Computed values

Crystal  System  Functional  Remark  Result
thermal atomic layer deposition of RhAl from RhF₆, followed by AlCl₃ and then H₂, on the mixed Al/Rh-terminated RhAl(110) surface  doses: 10 Pa for 2 s then 100 Pa for 10 s then 100 Pa for 10 s, with 5 s purges  a mean-field microkinetic model on rev-vdW-DF2 (worse than guessing on published processes)  this model missed its lab check; saturation is unsure, as dense layers rebuild the surface; by-products leave only because the model's crowding weakens their binding; self-limited growth, off the film's composition, with solid AlF3 favoured; not yet steady; the outcome rests on a by-product's vapour pressure, which is very unsure  net areal density of Al atoms added per cycle at 100 °C 0.00 atoms/nm²; net areal density of Rh atoms added per cycle at 100 °C 0.35 atoms/nm²
thermal ALD of CuAl2 on Al-terminated θ-CuAl2(001) from Cu(acac)2, then Al(CH3)2Cl, then H2  doses: 10 Pa for 2 s then 100 Pa for 10 s then 100 Pa for 10 s, with 5 s purges, acac: acetylacetonate  a mean-field microkinetic model on optB88-vdW//rev-vdW-DF2 (worse than guessing on published processes)  this model missed its lab check; the precursor already loosens a ligand as it lands; the model has no sink for the precursor's carbon, so any that stays limits growth; saturation is unsure, as dense layers rebuild the surface; no growth of CuAl2, with solid Al2O3 favoured; that may be false, as this functional puts deposition too far uphill  net areal density of Al atoms added per cycle at 300 °C 0.00 atoms/nm²; net areal density of Cu atoms added per cycle at 300 °C 0.00 atoms/nm²; net areal density of Al atoms added per cycle at 400 °C 0.00 atoms/nm²; net areal density of Cu atoms added per cycle at 400 °C 0.00 atoms/nm²